First-principles data

DFT (r2SCAN) predicts that MnS8V4 [F-43m] has an electron density of states mass of 1.5 m_e, an effective density of conduction states at 300 K of 4.5e+19 per cm³, a distance to the next conduction band of its spin of 0.00 eV, a distance to the conduction bottom of the other spin of 0.10 eV, a hole mass of 2.6 m_e and a hole density of states mass of 3.3 m_e.

r2SCAN+U gives CrF4Sn [C2/c] a Neel temperature of 9.0 K, a mean field temperature of 13 K, a Curie Weiss temperature of 7.1 K, a magnon bandwidth of 3.1 meV, a fastest magnon speed of 0.41 km/s and a slowest magnon speed of 0.26 km/s.

DFT (r2SCAN) gives GeLaSi [Immm] an electrons per atom (filled shells, Ge 4p) of 2.7, a band centre from the Fermi level (filled shells, Ge 4p) of -3.27 eV, an electrons per atom (filled shells, Si 3p) of 2.7 and a band centre from the Fermi level (filled shells, Si 3p) of -3.73 eV.

DFT (r2SCAN) predicts that Mg2Ir3Zn3 [Amm2] has an interband ε2 (0.5 eV) of 52, an interband ε2 (0.75 eV) of 59, an interband ε2 (1 eV) of 44, an interband ε2 (1.25 eV) of 32, an interband ε2 (1.5 eV) of 24 and an interband ε2 (2 eV) of 14.

DFT (r2SCAN) gives SnTi4Zn [C2/m] a magnetic moment of 0.0 μB/atom.

DFT (r2SCAN) gives B2CaFeRu [I-4m2] a magnetic moment of 0.4 μB/atom.

r2SCAN shifted to the HSE06 gap predicts that Ag2AsOF5 [Imm2] has an onset of direct absorption at 1 per μm of 3.65 eV, a calculated onset above band gap of 0.37 eV, an onset of direct absorption at 10 per μm of 7.15 eV, a direct absorption at 589 nm of 0.00 per μm and an efficiency of an ideal solar cell 0.5 μm thick by direct absorption of 1.0 %.

DFT (r2SCAN) gives AlAu2Sr [Pnma] an absorption of a small sphere in water (400 to 700 nm) of 26 μm²/μm³ and an absorption of a small sphere in water (700 to 1350 nm) of 5.3 μm²/μm³.

DFT (r2SCAN) gives Bi2Gd2O7 [Fd-3m] a nearest neighbours (Bi–O) of 2.21 Å and a nearest neighbours (Gd–O) of 2.36 Å.

r2SCAN+rVV10 predicts that HoI6NaTl2 [R3] has an electron effective mass of 1.80 m_e.

DFT (r2SCAN) predicts that PdRhIrS4 [Imma] has a field gradient Vzz (Rh) of -3.76 ×10²¹ V/m² and a field gradient's asymmetry (Rh) of 0.08.

r2SCAN+U predicts that CuF6KSc [C2] has a field gradient Vzz (K) of -1.04 ×10²¹ V/m², a field gradient's asymmetry (K) of 0.36, a quadrupole coupling size (K) of 1.52 MHz, a highest NQR line (K) of 0.776 MHz, a field gradient Vzz (Cu) of -25.6 ×10²¹ V/m² and a field gradient's asymmetry (Cu) of 0.05.

r2SCAN+rVV10 gives Ca2CdSnCl8 [P2/m] an electron mass (along b) of 0.77 m_e, an electron mass (at 16° from the normal to the ab plane) of 1.8 m_e and an electron mass (at 16° from a) of 3.3 m_e.

DFT (r2SCAN) predicts that In4Ni2SrY [Amm2] has a resistivity times mean free path along worst axis of 21.7 ×10⁻¹⁶ Ω m².

DFT (r2SCAN) gives CPrRh3 [Pm-3m] a states at the Fermi level of 0.14 per eV per atom.

DFT (r2SCAN) predicts that HfRh4Zn3 [R-3m] has a plasma frequency of 4.74 eV, a rms Fermi velocity of 5.49 ×10⁵ m/s, a resistivity times mean free path of 12.4 ×10⁻¹⁶ Ω m², a lowest plasma frequency of 4.31 eV, a highest plasma frequency of 4.95 eV and a resistivity times mean free path along best axis of 11.6 ×10⁻¹⁶ Ω m².